r²SCAN gives ordered Sn₀.₂₅Si₀.₇₅O₂ (Fmm2, No. 42) (with the lattice vectors of GeSi₃O₈) an average electron effective mass of 1.03 m_e.
LDA predicts that LaTiNO₂ (Pmma, No. 51) (at 5 GPa) has an average electron effective mass of 0.46 m_e.
LDA gives LaBiAl₂O₆ (P4₂/mcm, No. 132) an average electron effective mass of 0.42 m_e.
GFN1-xTB (tight binding) predicts that TiSi₆C₇ (R3m, No. 160) ((0001) in-plane biaxial strain of -1.5%) (remark: doubtful: the gap is so narrow that the bands may be inverted) has an average electron effective mass of 1.75 m_e.
rev-vdW-DF2 gives 2H-WTe2 (P63/mmc) (-1.5% biaxial strain in the (0001) plane) an average electron effective mass of 0.38 m_e.
TPSS gives K₃Mo₂O₇Br (P6₃/mmc, No. 194) (remark: doubtful) an average electron effective mass of 3.51 m_e.
LDA gives anti-Ruddlesden-Popper Ca₄P₂O (biaxially strained by +2.25% in the (110) plane, cell otherwise fixed) an average electron effective mass of 0.28 m_e.
GLLB-SC predicts that ScGe2SbSe5 (P3m1) (remark: doubtful) has an average electron effective mass of 0.59 m_e.
PBE gives Al₃PAsSb (P3m1, No. 156) an average electron effective mass of 0.16 m_e.
LDA gives ordered W₀.₅Mo₀.₅O₂ (Cm, No. 8) (remark: doubtful) an average electron effective mass of 0.64 m_e.
LDA predicts that ordered SnS₁.₂₅Se₀.₇₅ (Cm, No. 8) ((001) in-plane biaxial strain of -2%) has an average electron effective mass of 0.34 m_e.
LAK gives Ba₂CaSn₃O₉ (Amm2, No. 38) an average electron effective mass of 0.21 m_e.